rev-vdW-DF2 run on β-Si3N4(0001) surface terminated with 6.0 NH2 and 6.0 NH per nm², band of the bend of NH bonded to two Si (2 modes per cell) at the reacting site before the step N-H* + Si(nPr)Cl3 → N-Si(nPr)Cl2* + HCl, 1.5 nm² supercell (remark: not checked against measurements) finished: IIR per cell (E ⊥ surface) = 18 km/mol
ωB97M(2) with measured sublimation enthalpies run on reaction Ru(acac)3(g) + 9/2 N2H4(g) → Ru(s) + 9 HCN(g) + 6 CO(g) + 15 H2(g), acac: acetylacetonate (remark: the same calculation in ωB97M-V missed its lab check) finished: change in enthalpy on reaction, ΔH, at 298 K = 12.64 eV
rev-vdW-DF2 on r2SCAN+rVV10 geometries run on phosphosilicate glass with one P to eight Si (modelled as Si32P4O74), one He atom, at one cell's bottleneck, in a ring of 9 Si, 1 P and 10 O atoms, centred 2.21 Å from the nearest atom of the undisturbed glass, closest contact He to O 2.41 Å (remark: not checked against measurements; the glass is a bond-switching model) finished: gas permeation barrier, taken as the maximum insertion energy along the easiest path through the glass with respect to the free gas = 0.23 eV, migration energy Em (deepest site to the peak of the lowest-barrier path across the glass) = 0.31 eV
r2SCAN+rVV10//rev-vdW-DF2 run on CH3CCH on Ni(111) (remark: the same calculation in rev-vdW-DF2 missed its lab check) finished: surface binding energy of the adsorbate, Eb (negative if bound) = -2.86 eV, ΔEf [CH4(g)/H2(g) reference] = 2.45 eV
HSE06 on r2SCAN geometries run on non-crystalline In–Ga–Zn oxide with [In]:[Ga]:[Zn] = 5:1:6, Ga atom (bonded to 4 O at 1.83 to 1.91 Å), quenched structure 1, no defects (remark: such values missed their lab check; a learned potential made the glass) finished: ⁷¹Ga C_Q = 19.2 MHz
hybrid DFT (HSE06) run on corundum (aluminum(III) oxide), C–O defect pair (C_Al–O_i), ground-state structure at each charge state q (remark: not checked against measurements) finished: lowest of the three principal elastic dipole components, charge -1, Fermi level pinned to the VBM (positive = lattice dilation) = 8.3 eV, P2 (principal elastic dipole components ordered P1 ≤ P2 ≤ P3, positive = expansive), q = -1, EF = E_VBM = 27.8 eV, P_max(q = -1, EF = E_VBM), largest eigenvalue of the elastic dipole tensor (positive = expansion) = 37.8 eV
HSE06-D3(BJ)//r2SCAN+rVV10 run on amorphous TiO2 with 4.1 OH per nm², reaction O-H* + MoO2Br2 → O-MoOBr2(OH)*, 1.46 nm² cell (remark: r2SCAN+rVV10 missed its lab check on barriers; a higher saddle may lie on the way; an unconfirmed saddle; one patch of a glass that a learned potential made) finished: activation barrier from the adsorbed state = 0.80 eV, transition-state energy relative to the separated reactants = -0.53 eV
rev-vdW-DF2 run on surface reaction TiI4(ads) + H(ads) → TiI3(ads) + HI(ads) on N/Ti-terminated TiN(100) (remark: a lower path, on which other bonds change too, may exist; DFT didn't follow the whole path) finished: titanium-iodine distance in the activated complex (bond being broken) = 2.69 Å, forming I-H bond distance at the TS = 2.85 Å, magnitude of the TS imaginary frequency with the slab atoms held fixed = 23 cm⁻¹, net charge on the adsorbate at the saddle point (Bader partitioning) = -0.44 e, zero-point energy contribution to the forward activation barrier = 0.11 eV